First-principles data

Compound; Space group; System; Method; Result
TlCuHfSe₃; Pnma; -; HSE; computed E_g 1.25 eV
KAg₂Te₂; I4/mmm; neutral Ag vacancy, Ag-rich limit; r2SCAN+rVV10; defect formation enthalpy ΔH_f 0.59 eV
Sc₅NbN₆; C2/m; -; r²SCAN; "mass density 4.99 g/cm3; E_hull (compound itself excluded from the hull) 26 meV atom⁻¹; E_coh per atom 6.66 eV per atom; DOS(E_F) 0.20 per eV per atom"
Sr24YIr7O48; P-1; -; r²SCAN; "modulus of rigidity (G) 46 GPa; elastic modulus 119 GPa"
CuBe₈Ge₄Si₃P₁₆; I4̄; -; r²SCAN; heat of formation -0.31 eV per atom
CaSc2Cu9; R-3m; (0001) surface; the study of adsorption in HSE06+D4 (starting from r2SCAN's structures); "ΔE_ads(COOH) at the HSE06-D4 level -1.73 eV; HSE06+D4 adsorption energy difference (COOH minus HCOO) 1.08 eV; ΔE_ads(HCOO) at the HSE06-D4 level -2.81 eV"
orthorhombic antiperovskite Ca₃GeO; Pnma; -; HSE; heat of formation -1.60 eV per atom
Ag₂CdGeSe₃S; Cm; -; HSE06+D3; heat of formation -0.35 eV per atom